Computed values

Within DD-PBE0 on HSE06 geometries, the La-Hf pair (LaZr–HfZr) in monoclinic ZrO₂ (P2₁/c) (charge 0, spin 1/2, about C1 symmetry, nucleus: La with 7 O at 2.25 to 2.45 Å, part of the defect, 2.38 Å from the atom with the most spin) (remark: a lower, rearranged state exists; the isotropic part lacks core polarization) is found to have an isotropic HFCC for lanthanum-139 of 114 MHz and a b(¹³⁹La) (A∥ = a_iso + 2b) of 36.9 MHz.
Within DD-PBE0 on HSE06 geometries, Zn on La's site in hexagonal La2O3 (P-3m1) (charge 0, spin 1/2, about Cs symmetry, nucleus: La with 7 O at 2.34 to 2.80 Å, 2.8 Å from the atom with the most spin, mean of 2 alike) (remark: a lower, rearranged state exists; the isotropic part lacks core polarization) is found to have an isotropic HFCC for lanthanum-139 of -10.5 MHz and a b(¹³⁹La) (A∥ = a_iso + 2b) of -1.02 MHz.